Calculations on the point defect Sc_Ir⁰ in Cu3Au-type ScIr3 (supercell of 32 atoms, under scandium-rich conditions) with HSE06 (remark: doubtful: it includes the strain energy of another functional's geometry) yield a formation energy of -1.06 eV.